Computed values

Task: estimate the transition-state theory with Eckart tunneling on ωB97M-V//ωB97X-D3(BJ) (ωB97X-V for some structures) result for the gas-phase protolysis MoF6 + HCOOH → Mo(HCOO)F5 + HF (remark: this method missed its lab check on rates).
Answer: base-10 logarithm of the limiting high-pressure rate constant k_∞ in cm³ molecule⁻¹ s⁻¹ at 100 °C -20.6, base-10 logarithm of the limiting high-pressure rate constant k_∞ in cm³ molecule⁻¹ s⁻¹ at 200 °C -19.2, base-10 logarithm of the limiting high-pressure rate constant k_∞ in cm³ molecule⁻¹ s⁻¹ at 300 °C -18.2 and base-10 logarithm of the limiting high-pressure rate constant k_∞ in cm³ molecule⁻¹ s⁻¹ at 400 °C -17.5

Q: What does transition-state theory with Eckart tunneling on CCSD(T)//ωB97X-D3(BJ) give for the vapor-phase conversion of MoO2Br2 and SiCl4 into MoO2BrCl and SiBrCl3 by exchange of ligands (remark: not checked against measurements; its basis overbinds saddles with such heavy atoms, so the barrier is probably too low)?
A: The base-10 logarithm of the limiting high-pressure rate constant k_∞ in cm³ molecule⁻¹ s⁻¹ at 100 °C is -33.3, the base-10 logarithm of the limiting high-pressure rate constant k_∞ in cm³ molecule⁻¹ s⁻¹ at 200 °C is -29.5, the base-10 logarithm of the limiting high-pressure rate constant k_∞ in cm³ molecule⁻¹ s⁻¹ at 300 °C is -26.9 and the base-10 logarithm of the limiting high-pressure rate constant k_∞ in cm³ molecule⁻¹ s⁻¹ at 400 °C is -25.1.